First-principles data

At the r2SCAN+rVV10 level, a ferroelectric Pca2_1 Hf0.5Zr0.5O2(001) film sandwiched between Mo(110) electrodes under short-circuit conditions (8 cation planes thick, ordered alloy, bcc Mo strained to fit the film, abrupt single-domain model, polarization counted from cubic fluorite, with 1 O removed for each outermost cation at its top interface) (remark: not checked against measurements) shows a ΔΦ_Bn (mean of top and bottom interfaces, up minus down polarization) of -0.53 eV, an energy per unit area for upward polarization relative to downward of 0.31 J/m² and a bias V_TE on the top electrode for degenerate ±P states (linear approximation) of -0.32 V.

According to LDA on r2SCAN+rVV10 geometries, a shorted capacitor of polar (Pca21) Hf0.5Zr0.5O2 (111) between Ru(0001) electrodes (6 cation planes thick, ordered alloy, hcp Ru strained to fit the film, abrupt single-domain model, polarization counted from cubic fluorite, with Si in place of all the outermost cations at its top interface) (remark: not checked against measurements) has a ΔΦ_Bn (mean of top and bottom interfaces, up minus down polarization) of 0.24 eV and an energy per unit area for upward polarization relative to downward of -0.09 J/m².

According to r2SCAN+rVV10, a ferroelectric Pca2_1 Hf0.5Zr0.5O2(001) film sandwiched between W(110) electrodes under short-circuit conditions (8 cation planes thick, ordered alloy, bcc W strained to fit the film, abrupt single-domain model, polarization counted from cubic fluorite, with La in place of all the outermost cations and 1/2 O removed for each outermost cation at its top interface) (remark: not checked against measurements) has a ΔΦ_Bn (mean of top and bottom interfaces, up minus down polarization) of -0.59 eV, an energy per unit area for upward polarization relative to downward of -0.29 J/m² and a bias V_TE on the top electrode for degenerate ±P states (linear approximation) of 0.27 V.

According to PBEsol on r2SCAN+rVV10 geometries, tetragonal (P4mm) PbTiO3(001) sandwiched between short-circuited Pt(001) electrodes (17 cation planes thick, ending in TiO2, fcc Pt strained to fit the film, abrupt single-domain model, with Sn in place of all the outermost cations at its top interface) (remark: not checked against measurements; carriers spilled into the film in r2SCAN+rVV10, so barriers and fields reflect a pinned band edge, not the interface) has a ΔΦ_Bn (mean of top and bottom interfaces, up minus down polarization) of 1.07 eV.

According to PBEsol on r2SCAN+rVV10 geometries, (0001)-oriented wurtzite Al0.67Sc0.33N between shorted (111)-oriented platinum electrodes (8 cation planes thick, ordered alloy with zigzag chains of the rarer cation, fcc Pt strained to fit the film, abrupt single-domain model, with 2/3 N added for each outermost cation at its top interface) (remark: not checked against measurements; an electrode reconstructed) has a ΔΦ_Bn (mean of top and bottom interfaces, up minus down polarization) of -0.20 eV and an energy per unit area for upward polarization relative to downward of -0.64 J/m².

According to TASK on r2SCAN+rVV10 geometries, a wurtzite-type Al0.67Sc0.33N(0001) capacitor with Ti-terminated TiN(111) electrodes at zero bias (8 cation planes thick, ordered alloy with zigzag chains of the rarer cation, rock-salt TiN strained to fit the film, abrupt single-domain model, with 1 N added for each outermost cation at its top interface) (remark: not checked against measurements; the electrode is strained by up to 5.6%; an electrode reconstructed) has a ΔΦ_Bn (mean of top and bottom interfaces, up minus down polarization) of -0.59 eV.

At the LDA on r2SCAN+rVV10 geometries level, a short-circuited SrRuO3/BaTiO3/SrRuO3 (001) capacitor with a tetragonal P4mm film and SrO-terminated electrodes (17 cation planes thick, ending in TiO2, cubic perovskite SrRuO3 strained to fit the film, abrupt single-domain model, with Hf in place of all the outermost cations at its top interface) (remark: not checked against measurements; a band edge may be pinned at the Fermi level) shows a ΔΦ_Bn (mean of top and bottom interfaces, up minus down polarization) of 0.06 eV.